Simulation summary

Sc3CoAu2 in P4/mmm / DFT-HSE06 / formation energy -0.75 eV per atom
chalcopyrite-type CuPN2 / BLYP / formation energy -0.12 eV per atom
Cr6AlGa2C3 in C2/m / DFT-PBEsol / formation energy -0.16 eV per atom
LiTiPdIn in F-43m / RPA@r²SCAN / formation energy -0.52 eV per atom
Ga2Al3P2Sb3 in R3m / DFT-PBEsol / formation energy -0.21 eV per atom
Zn4SnGeO8 in C2/m / DFT-HSE06 / formation energy -1.52 eV per atom
CdHg6Te7 in R3m / rev-vdW-DF2 (remark: doubtful: it includes the strain energy of another functional's geometry) / formation energy -0.12 eV per atom
Ba3SrCu4Sb4 in C2/m / DFT-PBEsol / formation energy -0.70 eV per atom
MgCdZn2O4 in R3m / DFT-HSE06 (remark: doubtful: it includes the strain energy of another functional's geometry) / formation energy -1.66 eV per atom
NbSiC in P4/nmm / mBEEF / formation energy -0.03 eV per atom
SrCdIn in C2/m / DFT-PBEsol / formation energy -0.44 eV per atom
La2Y2O4TeSe in Amm2 / DFT-r2SCAN / formation energy -3.31 eV per atom
Rb2In4IClBr4 in Cmmm / DFT-PBEsol / formation energy -1.04 eV per atom
CsSnTe3 in P-1 / DFT (LDA) / formation energy -0.50 eV per atom
Ca3GeF2 in Cmcm / DFT-HSE06 / formation energy -2.29 eV per atom
TiRu2 in Cmcm / DFT-PBEsol / formation energy -0.19 eV per atom